DFT results

According to rVV10, triclinic thionyl fluoride (P1, No. 1) (remark: without LO-TO splitting) has a highest Γ-point phonon frequency of 1230 cm-1. According to r2SCAN, tetragonal BaGeIr (P4/nmm, No. 129) (-1.5% isotropic strain within the (001) plane) (remark: without LO-TO splitting) has a highest Γ-point phonon frequency of 247 cm-1. At the r2SCAN level, Cd3Pt4Al (I4/mmm) (remark: without LO-TO splitting) shows a highest Γ-point phonon frequency of 249 cm-1. At the r2SCAN+D3(BJ) level, monoclinic Cs2GaO4Sc (P2/m, No. 10) (remark: without LO-TO splitting) shows a highest Γ-point phonon frequency of 527 cm-1.